Computed values

Calculations on KMgBN2 in I-4m2 with HSEsol yield a calculated minimum direct band gap of 2.457 eV.
With GLLB-SC, we obtain for tetragonal PbTiO3 in P4mm (+4.5% shear strain between [110] and [001]) a calculated minimum direct band gap of 4.259 eV.